First-principles data

1. Co₄C₂AsCl (space group P-6m2, #187), under 8 GPa: GGA-PBEsol DOS near E_F (about ±0.2 eV) 0.443 states/eV per atom